Ni₆Ga₂Cd (space group C2/m, No. 12); r2SCAN+rVV10; density of states N(E) averaged over approximately EF ± 0.2 eV: 0.879 states/eV per atom
Zr2PdSi2 (space group Immm), +3% uniaxial strain along [010]; MS1; density of states N(E) averaged over approximately EF ± 0.2 eV: 0.557 states/eV per atom; ΔE vs. the undeformed cell: 9.444 meV per atom; uniaxial stress σ (positive in tension): 5.902 GPa
LaHfP₂ (space group R3̄m, No. 166); HSE06 hybrid DFT; density of states N(E) averaged over approximately EF ± 0.2 eV: 0.293 states/eV per atom; mean Fermi speed: 8.111 10⁵ m/s
CoPt₄Ni₃ (space group I4/mmm, No. 139), at 3 GPa; DFT (PBEsol); density of states N(E) averaged over approximately EF ± 0.2 eV: 1.403 states/eV per atom; spin polarisation in the vicinity of the Fermi level: -56.00 %; maximum spin magnetic moment on a single atom: 1.881 Bohr magnetons; magnetocrystalline anisotropy per atom (positive favours an easy axis over an easy plane): 0.652 meV per atom; magnetocrystalline anisotropy energy density (positive for an easy axis): 8.214 MJ/m³; orbital moment m_orb of the most strongly magnetic element: 0.079 Bohr magnetons
TaPd₆Al (space group P4/mmm, No. 123), +2% uniaxial strain along [001]; WC; density of states N(E) averaged over approximately EF ± 0.2 eV: 0.127 states/eV per atom
Pt₂Cu₃Au₃ (space group P2/m, No. 10); DFT-LDA; density of states N(E) averaged over approximately EF ± 0.2 eV: 0.403 states/eV per atom
Ni₂Al (space group I4/mmm, No. 139); DFT (PBEsol); density of states N(E) averaged over approximately EF ± 0.2 eV: 0.639 states/eV per atom; mean Fermi speed: 3.903 10⁵ m/s; arithmetic mean of the Voigt and Reuss shear moduli: 52.77 GPa; E_VRH: 144.8 GPa; elastic modulus C11: 199.2 GPa; elastic modulus C12: 186.2 GPa
TaPt₂S₄Te₂ (space group C2/m, No. 12); vdW-DF-cx; density of states N(E) averaged over approximately EF ± 0.2 eV: 0.616 states/eV per atom
MoRh₆Ga (space group P4/mmm, No. 123), +2.4% uniaxial strain along [100], other dimensions held; BEEF-vdW; density of states N(E) averaged over approximately EF ± 0.2 eV: 0.700 states/eV per atom
BaCd₄GeSi₂ (space group P4/mmm, No. 123); BEEF-vdW; density of states N(E) averaged over approximately EF ± 0.2 eV: 0.279 states/eV per atom
WCo₃ (space group P6̄m2, No. 187); WC; density of states N(E) averaged over approximately EF ± 0.2 eV: 1.161 states/eV per atom; mean Fermi speed: 2.746 10⁵ m/s; spin polarisation in the vicinity of the Fermi level: -19.91 %; maximum spin magnetic moment on a single atom: 1.663 Bohr magnetons
HfTiMo2N2 (space group Pm); HSEsol; density of states N(E) averaged over approximately EF ± 0.2 eV: 0.315 states/eV per atom
SrLi₂Ni (space group Cmcm, No. 63), on the lattice of SrLi2Pd; SOGGA; density of states N(E) averaged over approximately EF ± 0.2 eV: 0.440 states/eV per atom
NbWO₄ (space group Cmmm, No. 65); PBEsol+SOC; density of states N(E) averaged over approximately EF ± 0.2 eV: 0.478 states/eV per atom
ZrCu₂Sn (space group P6₃/mmc, No. 194), -2.4% biaxial strain in the (0001) plane; SOGGA; density of states N(E) averaged over approximately EF ± 0.2 eV: 0.211 states/eV per atom; ΔE vs. the undeformed cell: 17.98 meV per atom; average of the two in-plane principal stresses (tension taken as positive): -7.381 GPa
B19 WIr, +2.4% uniaxial strain along [001], other dimensions held; r2SCAN+D3(BJ); density of states N(E) averaged over approximately EF ± 0.2 eV: 0.639 states/eV per atom; ΔE vs. the undeformed cell: 15.82 meV per atom; uniaxial stress σ (positive in tension): 14.04 GPa
Sr₂Zn₃Al₅ (space group P4̄m2, No. 115), -3% biaxial strain in the (110) plane; LAK (remark: doubtful); density of states N(E) averaged over approximately EF ± 0.2 eV: 0.313 states/eV per atom
TaRu (space group Cmcm, No. 63); DFT (PBEsol); density of states N(E) averaged over approximately EF ± 0.2 eV: 0.648 states/eV per atom; mean Fermi speed: 4.107 10⁵ m/s
ordered SnS₀.₂Te₀.₈ (space group R3̄m, No. 166), on the lattice of Ge5STe4; r2SCAN meta-GGA; density of states N(E) averaged over approximately EF ± 0.2 eV: 0.124 states/eV per atom
TiSe₃ (space group Cmcm, No. 63), -2.4% biaxial strain in the (010) plane; HSE06+D3(BJ); density of states N(E) averaged over approximately EF ± 0.2 eV: 0.061 states/eV per atom
RuPt (space group P4/mmm, No. 123); GW (G0W0 from PBE); density of states N(E) averaged over approximately EF ± 0.2 eV: 1.365 states/eV per atom; mean Fermi speed: 4.696 10⁵ m/s
Pb4Se5S (space group C2/m); DFT (PBEsol); density of states N(E) averaged over approximately EF ± 0.2 eV: 0.343 states/eV per atom
Ta₂Pt (space group I4/mcm, No. 140); DFT (PBEsol); density of states N(E) averaged over approximately EF ± 0.2 eV: 0.720 states/eV per atom
Co₂RuNi₂Al₅ (space group P4mm, No. 99), -3% uniaxial strain along [001]; DFT (PBEsol); density of states N(E) averaged over approximately EF ± 0.2 eV: 0.422 states/eV per atom; spin polarisation in the vicinity of the Fermi level: -0.48 %; maximum spin magnetic moment on a single atom: 0.289 Bohr magnetons; ΔE vs. the undeformed cell: 9.377 meV per atom; uniaxial stress σ (positive in tension): -8.746 GPa
ZrMnZn3Hg (space group R3m), +2.4% uniaxial strain along [0001], other dimensions held; AM05; density of states N(E) averaged over approximately EF ± 0.2 eV: 0.553 states/eV per atom; spin polarisation in the vicinity of the Fermi level: -28.04 %; maximum spin magnetic moment on a single atom: 2.614 Bohr magnetons
Mo₂TiSe₆ (space group P3̄1m, No. 162), on the lattice of Zr2TiSe6; rev-vdW-DF2; density of states N(E) averaged over approximately EF ± 0.2 eV: 0.820 states/eV per atom; maximum spin magnetic moment on a single atom: 0.000 Bohr magnetons
Ir4Rh5Ni (space group P4/mmm), -1% uniaxial strain along [001]; DFT (PBEsol); density of states N(E) averaged over approximately EF ± 0.2 eV: 1.220 states/eV per atom; ΔE vs. the undeformed cell: 1.453 meV per atom; uniaxial stress σ (positive in tension): -3.390 GPa
Ba₂CuPd₃Zn₄ (space group C222, No. 21), +1% uniaxial strain along [100]; DFT (PBEsol); density of states N(E) averaged over approximately EF ± 0.2 eV: 0.453 states/eV per atom; ΔE vs. the undeformed cell: 0.139 meV per atom; uniaxial stress σ (positive in tension): 0.266 GPa
TiCo (space group Pm-3m), +1% biaxial strain in the (110) plane; BEEF-vdW; density of states N(E) averaged over approximately EF ± 0.2 eV: 0.931 states/eV per atom; mean Fermi speed: 3.355 10⁵ m/s; spin polarisation in the vicinity of the Fermi level: 49.46 %; maximum spin magnetic moment on a single atom: 1.003 Bohr magnetons; ΔE vs. the undeformed cell: 1.683 meV per atom; average of the two in-plane principal stresses (tension taken as positive): 2.478 GPa
Pd₅Ag (space group C2/m, No. 12); DFT-LDA; density of states N(E) averaged over approximately EF ± 0.2 eV: 1.646 states/eV per atom
Sr₂TiIrO₆ (space group C2/m, No. 12); AM05; density of states N(E) averaged over approximately EF ± 0.2 eV: 0.432 states/eV per atom
Zr₂In₂C (space group R3̄m, No. 166); r2SCAN+SOC; density of states N(E) averaged over approximately EF ± 0.2 eV: 0.396 states/eV per atom